First-principles data

compound & symmetry & system & functional & remark & formation energy [eV/atom] & lab value \\
\hline
Zn$_{2}$Pt$_{2}$LaSr & #164 & - & PET-OMat-S (machine-learned potential) & - & -0.8 & - \\
Sn$_{2}$SSe$_{3}$ & #2 & - & DFT (LDA) & doubtful: it includes the strain energy of another functional's geometry & -0.4 & - \\
VHfC & #31 & - & optB86b-vdW & - & -0.5 & - \\
LiCuAl2SeTe3 & P1 & - & DFT (PBEsol) & - & -0.6 & - \\
Mg$_{3}$Sb$_{2}$O$_{8}$ & #166 & - & RPA@r2SCAN & - & -2.2 & - \\
RhTi$_{3}$ & #223 & - & MS-PBEl & - & -0.4 & - \\
GaLiMg$_{2}$S$_{4}$ & #121 & - & DFT (r2SCAN) & - & -1.4 & - \\
O1-nickel dioxide & - & - & DFT (LDA) & doubtful: it relaxed to a cell whose proportions differ from the given one's by over 8% & -1.0 & - \\
Y$_{3}$ZnN & #47 & - & r2SCAN+SOC & - & -0.8 & - \\
BiSbTe$_{3}$ & #11 & - & BLYP+D3 & - & -0.1 & - \\
W2Ni & Cmmm & - & DFT (r2SCAN) & - & 0.2 & - \\
Zn$_{2}$Mg$_{2}$CsAs$_{3}$ & #47 & - & r2SCAN+D4 & doubtful: it includes the strain energy of another functional's geometry & -0.6 & - \\
Sn$_{4}$Al$_{2}$O$_{11}$ & #2 & - & optB88-vdW & doubtful: it includes the strain energy of another functional's geometry & -2.1 & - \\
GaAl3P3N & Pmm2 & - & RPA@r2SCAN & - & -0.7 & - \\
LiAgO2 & Pmna & - & DFT (LDA) & - & -1.1 & - \\
Lu$_{2}$C$_{3}$N$_{6}$ & #12 & - & DFT (LDA) & - & -1.0 & - \\
Cd$_{2}$Cs$_{2}$SSe$_{2}$ & #12 & - & DFT (PBEsol) & - & -0.9 & - \\
Zn5Se4Te & C2/m & - & DFT (LDA) & - & -0.4 & - \\
AuScO$_{3}$ & #65 & - & DFT (LDA) & doubtful: it includes the strain energy of another functional's geometry & -2.1 & - \\
ZrSc$_{3}$ & #123 & - & PET-OMAD-S (machine-learned potential) & - & 0.0 & - \\
Mo$_{3}$TiN$_{4}$ & #187 & - & DFT (r2SCAN) & - & -0.8 & - \\
Ga$_{3}$InP$_{3}$Sb & #156 & - & DFT (LDA) & - & -0.2 & - \\
InSc$_{3}$N$_{4}$ & #47 & - & DFT (r2SCAN) & - & -1.6 & - \\
cubic strontium fluoride & #225 & initial structure: fluorite & RPA@r2SCAN & - & -4.2 & formation enthalpy = -1216.3 kJ/mol (298 K) \\